DFT results

| crystal | symmetry | case | theory | remark | result |
|---|---|---|---|---|---|
| HfO2 | Pca21 | Si on Hf's site next to Ti on Hf's site, charge +1, spin 1/2, about C1 symmetry, nucleus: Si with 6 O at 1.77 to 1.86 Å, part of the defect, 1.83 Å from the atom with the most spin | HSE06 | a lower, rearranged state exists; the electron may be partly the host's own; the isotropic part lacks core polarization | ²⁹Si HFC A_xx (principal value of smallest magnitude) 26.6 MHz; middle principal silicon-29 HFC value by magnitude 27.3 MHz; ²⁹Si A-tensor eigenvalue of greatest magnitude 28.1 MHz |
| amorphous SiO2 with 4.1 OH per nm² | - | band of the Si-O stretch of OH bonded to Si (3 modes per cell) at the reacting site before the step O-H* + Si(nPr)(OMe)3 → O-Si(nPr)(OMe)2* + MeOH, 1.5 nm² cell | r²SCAN+rVV10 | not checked against measurements; one small patch, and a learned potential made the glass; less sure, as it couples to atoms that were held | IR band intensity per simulation cell (electric field along the surface normal) 110 km/mol |
| α-Al2O3 | R-3c | interstitial W, net spin 2 μB at charge +2 and 1 μB at charge +1 | HSE06 | - | mass-weighted displacement ΔQ between charge states +2 and +1 1.02 amu^½ Å; largest shift in atomic position between the relaxed +2 and +1 charge states 0.07 Å |
| bare monoclinic ZrO2(-111) | - | Cl atom (bonded to Si; 3.8 Å above the adsorbate-free surface's top heavy atom) of intact adsorbed SiCl4, coverage 0.75 per nm² | r²SCAN ΔSCF on r²SCAN+rVV10 geometries | not checked against measurements; at best metastable, as a reacted form is lower | Cl 2p3/2 XPS chemical shift referenced to the Cl atom bonded to Si in the free SiCl4 molecule -3.09 eV; ΔBE_initial(Cl 2p3/2) vs. Cl bonded to Si in SiCl4(g) -1.83 eV; core-hole screening part of the Cl 2p3/2 CLS relative to Cl bonded to Si in an isolated SiCl4 molecule -1.26 eV |
| hexagonal tantalum disilicide | P6222 | - | PBEsol on rescaled r²SCAN geometries | not checked against measurements | bulk Sharvin conductance per unit area in the [1-210] direction at 300 K 0.374 ×10¹⁵ S/m² |
| a-InGaZnO (In:Ga:Zn = 10:1:1) | - | Ga atom (neighbours O at 1.87, 1.88, 1.96 and 1.98 Å; H at 1.79 Å; nearest metal Zn at 3.01 Å; 1.79 Å from the defect) at an O vacancy holding one H (charge +1; as H on metal; the missing O was bonded to 1 In, 1 Ga and 1 Zn; nearest metals Ga at 1.8 Å, Zn at 2.0 Å, In at 2.2 Å, In at 3.3 Å and In at 3.7 Å) | HSE06 ΔSCF on r²SCAN geometries | not checked against measurements; a learned potential made the glass; the structure isn't a minimum in HSE06; without the cell's charged background, about 0.2 eV higher per unit of positive charge | Ga 2p core-level shift (CLS) from the mean Ga binding energy in the pristine film -0.04 eV |
| surface reaction CH3OH_ads → CH2OH_ads + H_ads on Ru(0001) with 2.9 × 10¹⁴ cm⁻² of preadsorbed CH2CHCH2 | - | 1.02 nm² cell | harmonic transition-state theory on optB88-vdW//rev-vdW-DF2 | the same calculation in rev-vdW-DF2 missed its lab check on clean surfaces' barriers | 200 °C forward rate constant, log10(k/s⁻¹) 2.1; 300 °C forward rate constant, log10(k/s⁻¹) 3.7; 400 °C forward rate constant, log10(k/s⁻¹) 4.7; lg(k_rev/s⁻¹) at 300 °C, site-normalised, unit coverages 4.6 |